First-principles data

Q: What does r²SCAN give for Bi₂Ni₂HfMg (I4̄2d, no. 122)?
A: The energy offset between the first and second valence bands is 0.15 eV.

Q: What does r²SCAN give for Au₃Rb₇O₂ (I4/mmm, no. 139)?
A: The energy offset between the first and second valence bands is 0.00 eV.

Task: estimate the r2SCAN+rVV10 result for SnGeO₃ (R3̄, no. 148).
Answer: energy offset between the first and second valence bands 2.28 eV

Q: What does r2SCAN+rVV10 give for C₁₀H₄Ba₂O₉ (C2/c, no. 15)?
A: The energy offset between the first and second valence bands is 0.09 eV.